Calculated properties

## hexagonal Sc₂Co₃Si (P6₃/mmc, hexagonal)
r2SCAN meta-GGA results
average Bader charge of Sc: 1.49 e
average Bader charge of Co: -0.70 e
average Bader charge of Si: -0.87 e

## orthorhombic Bi₂MnRhO₈ (Cmmm, orthorhombic)
r2SCAN meta-GGA results
average Bader charge of Bi: 2.46 e
average Bader charge of Mn: 1.98 e
average Bader charge of Rh: 1.51 e
average Bader charge of O: -1.05 e

## cubic W₃Ni₃C (Fd-3m, cubic)
r2SCAN meta-GGA results
average Bader charge of W: 0.95 e
average Bader charge of Ni: -0.37 e
average Bader charge of C: -1.74 e

## tetragonal LaFeAl₅ (P4/mmm, tetragonal)
r2SCAN meta-GGA results
average Bader charge of La: 0.94 e
average Bader charge of Fe: -2.79 e
average Bader charge of Al: 0.37 e

## Ag2GeS3 (Cmc21)
r2SCAN meta-GGA results
average Bader charge of Ag: 0.46 e
average Bader charge of Ge: 1.39 e
average Bader charge of S: -0.77 e

## orthorhombic RbLi(NH₂)₂ (Pnma, orthorhombic)
r2SCAN+rVV10 results
average Bader charge of Rb: 0.83 e
average Bader charge of Li: 0.88 e
average Bader charge of N: -1.43 e
average Bader charge of H: 0.29 e

## rhombohedral Nb₂O₃ (R-3, rhombohedral)
r2SCAN meta-GGA results
average Bader charge of Nb: 1.90 e
average Bader charge of O: -1.27 e

## orthorhombic RuRh₅Pt₆ (Immm, orthorhombic)
r2SCAN meta-GGA results
average Bader charge of Ru: 0.46 e
average Bader charge of Rh: 0.17 e
average Bader charge of Pt: -0.22 e

## Mn2PdCuN (P4/mmm)
r2SCAN meta-GGA results
average Bader charge of Mn: 1.00 e
average Bader charge of Pd: -0.91 e
average Bader charge of Cu: 0.42 e
average Bader charge of N: -1.52 e

## monoclinic La₄SiTeSe₂ (P2/m, monoclinic)
r2SCAN+rVV10 results
average Bader charge of La: 1.56 e
average Bader charge of Si: -1.94 e
average Bader charge of Te: -1.38 e
average Bader charge of Se: -1.46 e

## monoclinic ZrTi₂Ni₄As₄ (Pm, monoclinic)
r2SCAN meta-GGA results
average Bader charge of Zr: 1.57 e
average Bader charge of Ti: 1.44 e
average Bader charge of Ni: -0.19 e
average Bader charge of As: -0.92 e

## ZrMnNiSi2 (I-4m2)
r2SCAN meta-GGA results
average Bader charge of Zr: 1.62 e
average Bader charge of Mn: 0.25 e
average Bader charge of Ni: -0.53 e
average Bader charge of Si: -0.67 e

## monoclinic Cs₃KTl₂Br₆ (C2/m, monoclinic)
r2SCAN+rVV10 results
average Bader charge of Cs: 0.83 e
average Bader charge of K: 0.85 e
average Bader charge of Tl: 0.67 e
average Bader charge of Br: -0.78 e

## RbAcSiS4 (P21/m)
r2SCAN+rVV10 results
average Bader charge of Rb: 0.85 e
average Bader charge of Ac: 2.10 e
average Bader charge of Si: 2.70 e
average Bader charge of S: -1.41 e

## BaRhV2O8 (P-3)
r2SCAN meta-GGA results
average Bader charge of Ba: 1.68 e
average Bader charge of Rh: 1.80 e
average Bader charge of V: 2.24 e
average Bader charge of O: -1.00 e

## trigonal LaMgNi₂Zn₂ (P-3m1, trigonal)
r2SCAN meta-GGA results
average Bader charge of La: 1.45 e
average Bader charge of Mg: 1.56 e
average Bader charge of Ni: -0.99 e
average Bader charge of Zn: -0.51 e